First-principles data

According to DFT (r2SCAN), Cu2CdGeO4 [P-3m1] (remark: doubtful: it includes the strain energy of another functional's geometry) has a formation enthalpy of -0.78 eV atom⁻¹.